First-principles data

titanium molybdenum boride TiMoB (Cmcm, #63)
functional: r2SCAN
density: 7.04 g/cm³
energy above competing phases: 3 meV/atom
cohesive energy: 6.12 eV/atom
states at Fermi level: 0.47 per eV per atom